Simulation summary

Task: estimate the DD-RSH-CAM result for B on C's site in 3C-SiC (space group F-43m).
Answer: distance from the B atom to its nearest neighbour, Si (charge +1) 1.96 Å, displacement of the B atom from the lattice site (charge +1) 0.06 Å, distance from the B atom to its nearest neighbour, Si (charge 0) 1.93 Å and displacement of the B atom from the lattice site (charge 0) 0.06 Å

Q: What does DFT-r2SCAN give for the point defect B_O in zircon-type HfO4Si?
A: The distance from the B atom to its nearest neighbour, Si (charge -2) is 1.81 Å, the displacement of the B atom from the lattice site (charge -2) is 0.36 Å, the distance from the B atom to its nearest neighbour, Si (charge -3) is 1.79 Å and the displacement of the B atom from the lattice site (charge -3) is 0.32 Å.

Q: What does DFT-r2SCAN give for the point defect B_i in beta-MoSi2 (remark: this charge state isn't settled)?
A: The distance from the B atom to its nearest neighbour, Si (charge +3) is 1.98 Å.